Calculations on trigonal ZrTi2Se6 in P-3m1 (uniaxial [1-100] strain of -1.2%) with r²SCAN+D3(BJ) yield an average lateral strain of 0.272 %.